With DFT (r2SCAN), we obtain for Y16Bi15CrO48 [P1] a V/N of 15.9 Å3/atom.
With DFT (r2SCAN), we obtain for the (10-17) U2GaAl3 surface [R-3m] a surface energy of 1.35 J m-2.
With DFT (r2SCAN), we obtain for the (001) ScZr2N2 surface [Immm] a surface energy of 1.92 J m-2.
Calculations on Ba24Ge7WO40 [I-4m2] with r²SCANh yield a calculated electronic band gap of 1.21 eV.
Calculations on Cd2GeSiP4 [I-4] with DFT (r2SCAN) yield a ρ_calc of 4.27 g cm⁻³, an E_compound − E_competing phases of 0 meV per atom and an E_coh of 3.26 eV per atom.
With DFT (r2SCAN), we obtain for the (105) PdCuZn3 surface [I4mm] a surface energy of 1.30 J m-2.
Calculations on Sc3Se2S2 [Cmmm] with DFT (r2SCAN) yield a Wulff-shape surface energy Σγ_hkl A_hkl/ΣA_hkl of 0.53 J m-2, a largest {hkl} Wulff area fraction of 66 %, a degree of flatness of the equilibrium particle shape of 1.025, an elongation of the Wulff shape of 1.2, an ECS sphericity of 0.83 and a formation energy at a particle size of 5 nm of -1.988 eV per atom.
Calculations on a neutral N vacancy (VN) in antiperovskite Sc3InN [Pm-3m] with DFT (r2SCAN) yield a vacancy-induced Δμ_tot of 1.97 μB.
Calculations on a Ga interstitial (Ga_i) in In3GaO6 [Ia-3] with a hydrogen-like model (on r²SCAN's band mass) (remark: a hydrogen-like estimate) yield a donor level below the CBM of 0.02 eV and a distance of the deepest charge transition level from the closer band edge of 0.21 eV.
With DFT (PBEsol), we obtain for the (10-10) VCrGeC surface [P-3m1] (spin polarization neglected) a workfunction of 4.24 eV.
Calculations on the (30-31) Sc3Sn surface [P6_3/mmc] with DFT (r2SCAN) yield a workfunction of 3.57 eV.
Calculations on a Sn dopant on a Zn site (SnZn) in Mg2CdZnSe4 [I-42m] with the study of a defect in HSE06 (with r²SCAN+rVV10's lattice and size correction) yield a HSE06 donor charge transition level below the conduction band minimum of 1.02 eV and a deepest defect transition level measured from the nearer of the VBM and CBM (HSE06) of 1.35 eV.
With DFT (r2SCAN), we obtain for KTaWO6 [Ima2] a magnetic moment of 0.00 Bohr magnetons per atom.
With r²SCAN, harmonic, we obtain for Sc3RuC4 [Immm] a lowest zone-center optical phonon frequency from r2SCAN (imaginary modes shown as negative) of 188 cm^-1, a r2SCAN maximum zone-center phonon frequency without the nonanalytic correction of 1145 cm^-1, a r2SCAN frequency of the softest cell-doubling mode (imaginary shown as negative) of -137 cm^-1, a softest unstable phonon frequency calculated with the r2SCAN functional (negative, or 0 if there is none) of -137 cm^-1 and an ω_max (r2SCAN) of 1145 cm^-1.
Calculations on Ti3S [Cmcm] with RPBE (remark: −0.05 eV on another face) yield an E_ads(Cl) − E_ads(OH) (RPBE) of -0.421 eV.
Calculations on CuSn15Te16 [R3m] with r²SCAN+rVV10 yield an elastic shear modulus of 19 GPa and a Young's modulus of 49 GPa.